Computed values

At the r2SCAN on r2SCAN+rVV10 geometries level, a surface Ga atom (bonded to 4 N, and to Al of the adsorbate; 1.2 Å below the adsorbate-free surface's top heavy atom) beside intact adsorbed AlCl3 on bare (101̄0) face of GaN (θ = 1.01 nm⁻²) (remark: at best metastable, as a reacted form is lower) shows a Bader charge of Ga (ground state) of 1.54 e and a Bader charge of Ga (with the core hole, counting its charge) of 1.86 e.